Simulation summary

We ran r²SCAN ΔSCF on r²SCAN+rVV10 geometries on a V atom (in C9H22O4V; bonded to 4 O, and to O of the surface) of the adsorbed product of the step O-H* + VO(OiPr)3 → O-V(OH)(OiPr)3* on low-cristobalite SiO2 (101) facet terminated by single silanols at 4.9/nm² (coverage 0.61 per nm²) (remark: its lab check passed, but had no case like this; its calibration, in a metal, may not carry over; the product may have lower forms; less sure for a transition metal in a compound) and found that its EB(V 2p3/2) (adsorbate-free surface E_vac = 0, calibrated to one experimental line) is 523.23 eV.